DFT results

With LAK on r2SCAN geometries, we obtain for an O atom (neighbours Zn at 1.90 Å (which has 3 O), In at 2.09 Å (6 O), Zn at 2.10 Å (4 O), In at 2.47 Å (5 O); 3.44 Å from the defect) at an O vacancy (charge +1; the missing O was bonded to 1 In and 3 Zn; nearest metals In at 2.1 Å, Zn at 2.1 Å, Zn at 2.4 Å, Zn at 3.0 Å and Zn at 3.1 Å) in amorphous InGaZnO4 of low density (4.75 g/cm³) (remark: not checked against measurements; a learned potential made the glass; it may ionize in a larger cell; this form is never the stable one in HSE06) a ¹⁷O isotropic hfcc of -58.8 MHz, a smallest-magnitude ¹⁷O A-tensor principal component of -51.2 MHz, a ¹⁷O hyperfine tensor eigenvalue of second-largest magnitude of -51.5 MHz and an oxygen-17 principal hyperfine parameter A of largest magnitude of -73.6 MHz.